Calculated properties

Cs2Li2ZrS4 (C222); HSE06 hybrid DFT; computed smallest direct gap: 4.10 eV
D022 TiAl₃; r2SCAN meta-GGA; crystallographic density Dx: 3.42 g/cm³; formation energy with respect to competing phases: 9 meV per atom; cohesive energy (E_coh): 4.30 eV atom⁻¹; electronic DOS g(EF): 0.39 per eV per atom [experiment: density = 3.3 g/cm³]
AgCd₂InSe₄ (I4̄2m); r²SCAN+rVV10; crystallographic density Dx: 5.65 g/cm³; formation energy with respect to competing phases: 1 meV per atom; cohesive energy (E_coh): 3.01 eV atom⁻¹
La₂N (R3̄m); r²SCAN+rVV10; magnetic moment: 0.25 μ_B/atom
Lu₇Y₈MnO₁₆(O₂)₈ (P1), (011̄) slab; r2SCAN meta-GGA (remark: may be polar); γ_surf: 1.21 J m⁻²
Zr3BiN (Cmcm); r2SCAN meta-GGA; V/N: 19.0 A^3/atom
NiZr₁₂Sn₃O₃₂ (I4̄2m); r2SCAN meta-GGA; bulk modulus B0: 225 GPa
Nd₄ZnTe₃ (Cmmm); r²SCAN+rVV10; elongation of the equilibrium crystal habit: 1.03; flatness of the equilibrium crystal shape: 1.05; Wulff area fraction of the main facet family: 67 %; Wulff-averaged surface energy: 0.70 J m⁻²; formation energy E_f of 5 nm NPs: -1.163 eV atom⁻¹
Fe₃Pd (Fm3̄m), Sᵢ; r2SCAN meta-GGA; binding energy Eb of one inserted S atom: -2.14 eV; relaxation volume Ω_rel of an interstitial sulfur atom: 20.4 Å³; Δμ_tot of the cell upon incorporation of a single S atom: -1.46 μB
ordered In₀.₈₇₅Al₀.₁₂₅As (F4̄3m), Asᵢ; the study of a defect in DD-RSH-CAM (with r²SCAN+rVV10's lattice and size correction); DD-RSH-CAM donor ionization energy: 0.37 eV; deepest defect level from the nearest band edge (DD-RSH-CAM): 0.37 eV
Sc₄Ga₂O₉ (P2₁/c); HSE06 hybrid DFT; computed smallest direct gap: 5.50 eV; computed Eg (with SOC): 5.50 eV
Lu₃NiRh₂ (P4/mmm), (103) slab; the study of adsorption in HSE06 (starting from r²SCAN's structures); ΔE_O* (HSE06): -2.03 eV; ΔE_N* (HSE06): -1.74 eV; E_ads(N) − E_ads(O) (HSE06): 0.285 eV